DFT results

crystal; symmetry; case; method; remark; result
rhombohedral Al7P5As2; R3m, no. 160; neutral aluminum interstitial (Al_i), 56-atom cell; DD-r2SCANH; -; "calculated largest spacing between adjacent energy levels near the Fermi level 0.599 eV; calculated energy gap between occupied and unoccupied states 0.000 eV"
trigonal InAl5Sb6; P3m1, no. 156; -; B3PW91; -; "calculated largest spacing between adjacent energy levels near the Fermi level 1.865 eV; calculated energy gap between occupied and unoccupied states 1.865 eV"
CaP2O4H4; C2/c; neutral H vacancy (site 1 of 2), 66-atom cell; r2SCANh; doubtful; calculated largest spacing between adjacent energy levels near the Fermi level 2.998 eV
trigonal Mg3Cd2ZnSe6; P3m1, no. 156; substitutional arsenic impurity at the selenium site (As_Se) (next to 1 Mg and 3 Zn), 1 in 24; r2SCAN+D3(BJ); -; "calculated largest spacing between adjacent energy levels near the Fermi level 1.278 eV; calculated energy gap between occupied and unoccupied states 0.253 eV"
monoclinic CaLa2RuO6; P21/c, no. 14; -; HSE12s; doubtful; calculated largest spacing between adjacent energy levels near the Fermi level 2.506 eV
In2Ga4PAs5; Cm; -; HSE06; -; "calculated largest spacing between adjacent energy levels near the Fermi level 1.061 eV; calculated energy gap between occupied and unoccupied states 1.061 eV"
rhombohedral IrTe6I3; R-3c, no. 167; substitutional ruthenium impurity at the iridium site (Ru_Ir), 1 in 4; PBEsol; -; "calculated largest spacing between adjacent energy levels near the Fermi level 0.848 eV; calculated energy gap between occupied and unoccupied states 0.000 eV"
rhombohedral K5CuSb2; R-3m, no. 166; substitutional silver impurity at the copper site (Ag_Cu), 1 in 4; DSH; -; "calculated largest spacing between adjacent energy levels near the Fermi level 1.869 eV; calculated energy gap between occupied and unoccupied states 1.869 eV"